According to r2SCAN, Ir interstitial in a-SiOCN with 11% H (charge +3, mean over cells' lowest sites) (remark: the glass is a bond-switching model; charge or spin leaves the guest in some cells) has a Bader charge of Ir of -0.05 e and a net spin moment of 0.7 μB.
According to r2SCAN, an added Ir atom in a-Zn2SiO4 (charge +3, mean over cells' lowest sites) (remark: a learned potential made the glass) has a Bader charge of Ir of 1.33 e and a net spin moment of 1 μB.
According to r2SCAN on r2SCAN+rVV10 geometries, a surface Ir atom (bonded to H and 9 Ir, and to Si of the adsorbate; 0.1 Å above the adsorbate-free surface's top heavy atom; one of 3 alike) beside the adsorbed product of the step SiH3* → SiH2* + H* (earlier: SiH4 dissociates at its bond to H) on bare Ir(111) (coverage 0.98 per nm²) (remark: one H had left the Si atom beforehand, which the equation doesn't show; the product may have lower forms) has a Bader charge of Ir (ground state) of -0.45 e, a Bader charge of Ir (with the core hole, counting its charge) of -0.54 e and a range of the initial-state Ir 4f7/2 shifts over the like atoms (highest less lowest) of 0.18 eV.
At the r2SCAN level, an isolated Ir atom dissolved in bond-switching-generated amorphous SiO2 of standard density (charge 0, mean over cells' lowest sites) (remark: the glass is a bond-switching model) shows a Bader charge of Ir of -0.16 e and a net spin moment of 1 μB.
At the r2SCAN level, an isolated Ir atom dissolved in a-SiOC (9% C, no H) (charge +1, mean over cells) (remark: the glass is a bond-switching model) shows a Bader charge of Ir (at the transition state of migration) of 0.18 e, a net spin moment (at the transition state of migration) of 0.0 μB, a distance from Ir to its nearest atom (at the transition state of migration) of 2.00 Å and a strain energy of the glass (at the transition state of migration) of 4.11 eV.
At the r2SCAN level, an interstitial iridium atom in 4H-silicon carbide (4H polytype, charge +1, atom: Ir with 3 C at 1.83 to 2.16 Å and 4 Si at 2.18 to 2.46 Å, part of the defect) shows a Bader charge of Ir (ground state) of -0.92 e.
At the r2SCAN level, vacancy-mediated migration of iridium in rhenium in P6_3/mmc (on Re's site, paired with a vacancy of Re) shows a Bader charge of Ir (at the transition state) of -0.66 e, a magnetic moment of Ir (at the transition state) of 0 μB, a relaxation volume (at the transition state) of -2.7 Å³ and a shortest Ir-Re distance (at the transition state) of 2.55 Å.
At the r2SCAN level, vacancy-mediated migration of iridium in niobium disilicide in P6_222 (on Si's site, paired with a vacancy of Si) shows a Bader charge of Ir (in the lowest state) of -1.25 e, a magnetic moment of Ir (in the lowest state) of 0 μB, a relaxation volume (in the lowest state) of 0.0 Å³, a shortest Ir-Si distance (in the lowest state) of 2.51 Å and a shortest Ir-Nb distance (in the lowest state) of 2.59 Å.